Simulation summary

| Compound | Case | Theory | Remark | Result |
|---|---|---|---|---|
| gaseous Fe(CO)2(NCMe) | name: (acetonitrile)dicarbonyliron | ωB97M-V//ωB97X-D3(BJ) | not checked against measurements; a ground state's spin is unsure; spin-contaminated | adiabatic electron affinity 0.67 eV |
| the gas-phase ion-pair formation e⁻ + ZrBr2 → ZrBr⁺ + Br⁻ + e⁻ | - | r2SCAN-D4//ωB97X-D3(BJ) | not checked against measurements | thermodynamic threshold energy at 0 K 7.93 eV |
| corundum (Al₂O₃) | iron at an interstitial site (Feᵢ), charge 0, spin 1, about S6 symmetry, nucleus: Al with 6 O at 1.85 to 1.98 Å, 2.79 Å from the atom with the most spin, mean of 6 alike | PBEsol on HSE06 geometries | the isotropic part lacks core polarization | a_iso(²⁷Al) -1.30 MHz; ²⁷Al anisotropic hyperfine constant b (A∥ = a + 2b) 0.84 MHz |
| β-ZrF₄(100) with one added ZrF₄ unit | reaction Zr* + 4 F* + CH3OH(g) → ZrF3(OCH3)(g) + HF(g) at the added Zr atom (originally bonded to 6 F), A = 1.54 nm² per surface cell | ωB97M-V//r2SCAN+rVV10 | r2SCAN+rVV10 missed its lab check on which materials etch | ΔE_rxn per atom removed (overall reaction) 2.40 eV |